Calculated properties

compound	system	method	effective mass of electrons [m_0]
WMoTe4	two-dimensional (2D) nanosheet, under an in-plane biaxial strain of +0.8%	GGA-PBE	0.40